Calculated properties

Q: What does r²SCAN give for CsCl-type ScMg?
A: The density ρ is 2.47 g/cm^3, the E<sub>compound</sub> − E<sub>competing</sub> phases is -3 meV per atom, the atomisation energy per atom is 2.91 eV atom⁻¹ and the density of states at the Fermi level is 1.01 per eV per atom.

Q: What does r2SCAN, quasi-harmonic to first order give for Li<sub>4</sub>AgF<sub>5</sub> [R-3m]?
A: The r²SCAN orientation-averaged coefficient of linear thermal expansion at 300 K is 35.0 10⁻⁶/K, the Grüneisen γ (300 K, r²SCAN) is 1.98 and the thermal pressure coefficient αK_T at 300 K calculated with r²SCAN is 7.48 MPa/K.

Q: What does r²SCAN give for MgSiAsP [I212121]?
A: The shear modulus G is 35 GPa and the Young's modulus (Y) is 90 GPa.

Q: What does r2SCAN+DMFT at 600 K with a fixed double counting, paramagnetic give for Sc2FeIr5B2 [P4/mbm]?
A: The DMFT gap in the paramagnetic phase is 0.0 eV, the largest single-axis instantaneous local moment from dynamical mean-field theory is 2.81 μ_B and the largest long-lived local moment of the paramagnet along a single axis from dynamical mean-field theory is 2.60 μ_B.

Q: What does HSE06 with independent particles give for brownmillerite tetracalcium aluminoferrite (wavelength: 589)?
A: The α at 589 nm based on the HSE06 electronic structure is 0 per μm, the ε<sub>∞</sub> (HSE06-IPA) is 3.46 and the Abbe value based on the HSE06 electronic structure is 26.1.

Task: estimate the AFQMC on cohesion (with the RPA's size correction) result for SrMg2(PO4)2 [P-3].
Answer: cohesive energy from auxiliary-field quantum Monte Carlo 5.56 eV atom⁻¹ and correlation fraction of the cohesive energy (E<sub>coh</sub>^corr/E<sub>coh</sub>) 32 %

Task: estimate the HSE06 result for InSbTe<sub>3</sub> [R3m].
Answer: calculated min. direct gap 0.87 eV and calculated E<sub>g</sub>^SOC 0.14 eV

Task: estimate the GW (G₀W₀@HSE06) result for Mg2ZnTe3 [Cmc21] (start: HSE06).
Answer: calculated band gap 3.73 eV

Q: What does r2SCAN+U give for LiFe2Rh3O8 [R3m]?
A: The average volume per atom is 10.8 Å³ per atom.

Q: What does r²SCAN give for Hg<sub>3</sub>ZnS<sub>4</sub> [P-43m]?
A: The K<sub>0</sub> is 63 GPa.

Q: What does derived from the RPA on the volume (on r2SCAN's orbitals) give for ZrNbC<sub>2</sub> [R-3m]?
A: The density (RPA) is 7.23 g/cm^3.

Task: estimate the HSE06 with spin-orbit coupling result for BiInS<sub>2</sub> [P2<sub>1</sub>/m].
Answer: spin–orbit lowering of the HSE06 gap E<sub>g</sub> 0.00 eV